Computed values

monoclinic Na₁₆Pt₇SnH₁₆F₆₄ [C2/m, monoclinic] by r2SCAN meta-GGA => E_f -2.2 eV atom⁻¹